First-principles data

HSE06 run on VFeP2S6 (C2), at 3 GPa (remark: doubtful: the step to a band edge, which was taken from another method's bands, may not hold here) finished: computed bandgap energy = 2.15 eV
r²SCAN run on BaCaZr2O6 (Amm2) finished: computed bandgap energy = 4.04 eV
HSE03 run on hexagonal GeSb4Te7 (P-3m1, trigonal) (remark: doubtful: the step to a band edge, which was taken from another method's bands, may not hold here) finished: computed bandgap energy = 0.27 eV; vs experimental value: GeSb4Te7 (amorphous): optical gap = 0.5 eV (film, optical transmission)
PBE run on GaTe (Pm-3m) finished: computed bandgap energy = 0.00 eV; vs experimental value: GaTe (layered, C2/m): band gap = 1.66 eV (300 K)